r²SCAN+rVV10 gives Mg-substituted Pbca ZrO2 (antipolar orthorhombic), Mg/(all cations) = 3.12%, compensating O vacancy site fraction = 1.56% (clamped to the polar phase's (111) plane at -2% biaxial strain, in its own lowest orientation, one quasi-random Zr31MgO63 cell) an effective coordination number of Mg of 5.8, a mean bond length of Mg of 2.109 Å, an effective coordination number of Zr of 6.7, a mean bond length of Zr of 2.134 Å, an effective coordination number of O of 3.4 and a mean bond length of O of 2.132 Å.
r²SCAN+rVV10 predicts that polar orthorhombic (Pca21) ZrO2 with Mg on 6.25% of the cation sites and compensating vacancies on 3.12% of the O sites (stress-free, one quasi-random Zr30Mg2O62 cell) has an effective coordination number of Mg of 5.4, a mean bond length of Mg of 2.093 Å, an effective coordination number of Zr of 6.5, a mean bond length of Zr of 2.138 Å, an effective coordination number of O of 3.4 and a mean bond length of O of 2.136 Å.
r²SCAN+rVV10 gives antipolar orthorhombic (Pbca) Hf0.5Zr0.5O2 with Mg on 3.12% of the cation sites and compensating vacancies on 1.56% of the O sites (clamped to the polar phase's (001) plane at -1% biaxial strain, in its own lowest orientation, one quasi-random Zr16Hf15MgO63 cell) an effective coordination number of Mg of 5.9, a mean bond length of Mg of 2.120 Å, an effective coordination number of Hf of 6.7, a mean bond length of Hf of 2.121 Å, an effective coordination number of Zr of 6.8 and a mean bond length of Zr of 2.142 Å.